First-principles data

Y5ZnIn4 (P4/mmm) by r2SCAN meta-GGA => elastic constant (C11) 82.7 GPa, elastic constant (C12) 51.9 GPa, elastic constant (C13) 54.8 GPa, elastic constant (C33) 79.5 GPa, elastic constant (C44) 51.6 GPa, elastic constant (C66) 51.3 GPa
Y6CoZn5 (Immm) by r2SCAN meta-GGA => site moments (Co) -1.61 μB
C6H9NO7S (P-1) by r2SCAN+rVV10 => mean Bader charge (C) 0.03 e, mean Bader charge (H) 0.42 e, mean Bader charge (O) -1.10 e, mean Bader charge (N) 0.38 e, mean Bader charge (S) 3.40 e
Sr8As2N3 (C2/m) by r2SCAN+rVV10 => site moments (As) 0.03 μB
BaCaAgZn (Amm2) by r2SCAN meta-GGA => field gradient Vzz (Ba) -1.75 ×10²¹ V/m², field gradient's asymmetry (Ba) 0.47, quadrupole coupling size (Ba) 9.98 MHz, highest NQR line (Ba) 5.17 MHz, field gradient Vzz (Ca) 1.37 ×10²¹ V/m², field gradient's asymmetry (Ca) 0.72
Pd15PtSn4 (P4/mmm) by r2SCAN meta-GGA => resistivity times mean free path along worst axis 51.4 ×10⁻¹⁶ Ω m²
Y2Ni4IrAs3 (P-4m2) by r2SCAN meta-GGA => resistivity times mean free path along worst axis 58.0 ×10⁻¹⁶ Ω m²
La2Ni3PdGa4 (P-4m2) by r2SCAN meta-GGA => quadrupole coupling size (Pd) 145 MHz, highest NQR line (Pd) 43.6 MHz
Ti2RuRh (Fm-3m) by r2SCAN meta-GGA => energy of formation -0.80 eV/atom
K2UGeO6 (P42/m) by r2SCAN shifted to the HSE06 gap => onset of direct absorption at 1 per μm 4.47 eV, theoretical onset above band gap 0.16 eV, onset of direct absorption at 10 per μm 5.08 eV, direct absorption at 589 nm 0.00 per μm, efficiency of an ideal solar cell 0.5 μm thick by direct absorption 0.0 %
Ba2Zn2GeSi (P-6m2) by r2SCAN meta-GGA (remark: metallic, and in good metals electrons carry most of the heat) => electronic thermal conductivity by Wiedemann Franz at 300 K (PBEsol) 10 W/(m K), bulk over shear modulus 1.39, longitudinal sound speed 4.24 km/s, transverse sound speed 2.57 km/s, mean sound speed 2.84 km/s, Debye temperature 281 K, minimum lattice thermal conductivity 0.58 W/(m K)
SnIrS (P21/c) by r2SCAN meta-GGA => bulk over shear modulus 1.79, longitudinal sound speed 4.74 km/s, transverse sound speed 2.69 km/s, mean sound speed 2.99 km/s, Debye temperature 333 K, minimum lattice thermal conductivity 0.79 W/(m K)
Pd4Pt2Au3 (C2/m) by r2SCAN meta-GGA => resistivity times mean free path along worst axis 14.0 ×10⁻¹⁶ Ω m²
Cu6Al (R-3) by r2SCAN meta-GGA => unscreened plasma energy of free electrons 8.05 eV, lowest plasmon 14.23 eV, plasmonic quality −ε1/ε2 at 633 nm 2.2, sunlight absorbed by an opaque piece 20 %, daylight through a 10 nm film 44 %, width of hyperbolic range 0.00 eV
CaCoZn2Ga (P4/mmm) by r2SCAN meta-GGA => field gradient Vzz (Ca) -0.13 ×10²¹ V/m², field gradient's asymmetry (Ca) 0.00, quadrupole coupling size (Ca) 0.128 MHz, highest NQR line (Ca) 0.027 MHz, field gradient Vzz (Co) 0.37 ×10²¹ V/m², field gradient's asymmetry (Co) 0.00
CaSn(OH)2Br2 (P3m1) by r2SCAN meta-GGA => nearest neighbours (O–H) 0.97 Å, nearest neighbours (Ca–O) 2.38 Å, nearest neighbours (Sn–O) 2.42 Å, nearest neighbours (H–Br) 2.81 Å
V5Mo3 (Cmmm) by r2SCAN meta-GGA => states at the Fermi level 1.05 per eV per atom
KNbB2O6 (Pmn21) by r2SCAN meta-GGA => distance to the next valence band 0.00 eV
Ti4CN (P2/m) by r2SCAN meta-GGA => mean interband ε2 from 800 to 2500 nm 22
FeRh4AgGa2 (P4/mmm) by r2SCAN meta-GGA => plasma frequency 4.54 eV, rms Fermi velocity 5.74 ×10⁵ m/s, resistivity times mean free path 16.4 ×10⁻¹⁶ Ω m², lowest plasma frequency 4.23 eV, highest plasma frequency 4.70 eV, resistivity times mean free path along best axis 15.6 ×10⁻¹⁶ Ω m²
Pd2ZrSe3 (P21/m) by r2SCAN+rVV10 => mean Bader charge (Pd) -0.08 e, mean Bader charge (Zr) 1.86 e, mean Bader charge (Se) -0.56 e
SrLaAl3O7 (Cmm2) by r2SCAN meta-GGA => theoretical least direct gap slope with log volume -3.43 eV, hydrostatic bulk modulus 118 GPa
Sc5Al2Bi (I4/mcm) by r2SCAN meta-GGA (remark: metallic, and in good metals electrons carry most of the heat) => bulk over shear modulus 1.57, longitudinal sound speed 5.33 km/s, transverse sound speed 3.13 km/s, mean sound speed 3.47 km/s, Debye temperature 366 K, minimum lattice thermal conductivity 0.81 W/(m K)
FeP4O12 (Pnma) by r2SCAN+U => mean Bader basin volume (Fe) 7.5 Å³, mean Bader basin volume (P) 2.9 Å³, mean Bader basin volume (O) 16.2 Å³